tungsten(IV) oxide, isolated sheet; PBEsol; IP: 6.34 eV
PbSb₂Se₂Te₂, isolated sheet; HSE06 (remark: doubtful: the step to a band edge, which was taken from another method's bands, may not hold here); IP: 5.61 eV
MoO3, sheet, +0.5% biaxial strain in its plane; PBE; IP: 8.52 eV
GeSb2Te4, sheet; r2SCAN; IP: 5.03 eV
MoSSe, isolated sheet, uniaxial strain ε_yy = -0.8%, y in-plane and ⊥ shortest lattice vector; LDA (remark: doubtful); IP: 6.22 eV
PdPtSe₂S₂, isolated sheet, under an in-plane biaxial strain of -0.8%; PBEsol; IP: 5.49 eV
SnSSe, sheet; LDA+SOC (remark: doubtful); IP: 5.99 eV
BiSbS₃, isolated sheet, under an in-plane biaxial strain of +1.5%; PBEsol+D3(BJ) (remark: doubtful); IP: 6.05 eV
GaInSSe, isolated sheet, +4.8% in-plane uniaxial strain perpendicular to the shortest lattice vector, other dimensions fixed; PBEsol+D3(BJ) (remark: doubtful); IP: 6.02 eV
Pb₅CdO₆, isolated sheet, fixed CdSn₅O₆ cell; PBEsol (remark: doubtful); IP: 4.80 eV
GeBi2S2Te2, sheet, +3.2% uniaxial strain in its plane, at right angles to a shortest lattice vector; PBE (remark: doubtful); IP: 5.61 eV
cobaltous chloride, isolated sheet, under an in-plane biaxial strain of +3.6%; PBE; IP: 6.48 eV
Ge2S3Se, sheet; HSEsol (remark: doubtful: the step to a band edge, which was taken from another method's bands, may not hold here); IP: 6.32 eV
ScSbSeTe₂, isolated sheet; HSE03 (remark: doubtful); IP: 4.65 eV
ScGe₂SbS₅, isolated sheet; PBE (remark: doubtful); IP: 5.28 eV
MgMnSSe, isolated sheet; PBEsol (remark: not the ground state; doubtful); IP: 5.47 eV
CaH₂O₂, isolated sheet, under an in-plane biaxial strain of +0.75%; LDA; IP: 5.18 eV
SnGeSSe, isolated sheet; PBEsol; IP: 4.62 eV
ZnCd₂Cl₆, isolated sheet; HSE06@PBE; IP: 8.91 eV
ThTe2I2, sheet; r2SCAN; IP: 5.73 eV
WSeTe, sheet, -1% biaxial strain in its plane; r2SCAN+D3(BJ) (remark: doubtful); IP: 5.46 eV
NiClI, sheet; PBE+U (remark: doubtful); IP: 5.58 eV
W₃MoSe₆Te₂, isolated sheet; r2SCAN (remark: doubtful); IP: 4.93 eV
Sb₄S₃Se₃, isolated sheet, under an in-plane biaxial strain of -1%; r2SCAN (remark: doubtful); IP: 5.67 eV
GeInSbTe₄, isolated sheet, fixed GeBiSbTe₄ cell; HSE06 (remark: doubtful); IP: 5.61 eV
stannous sulfide, isolated sheet, fixed PbS cell; r2SCAN; IP: 4.95 eV
magnesium diiodide, isolated sheet; PBE; IP: 6.47 eV
tungsten(IV) sulfide, isolated sheet, under an in-plane biaxial strain of +1.2%; HSE06; IP: 6.10 eV
As₄Se₃S₃, isolated sheet, uniaxially strained by +4% along a shortest lattice vector; PBE0@PBE (remark: doubtful); IP: 6.32 eV
vanadium(IV) selenide, isolated sheet, fixed MoSe₂ cell; HSE06; IP: 6.18 eV
P2Te2Se, sheet; PBEsol; IP: 4.49 eV
germanium monophosphide, isolated sheet; r2SCAN+D3(BJ); IP: 5.88 eV